formula	symmetry	theory	average bond length from Co to its 12 closest atoms [Å]
MoCoRh5Ga	Pmmm	r2SCAN	2.652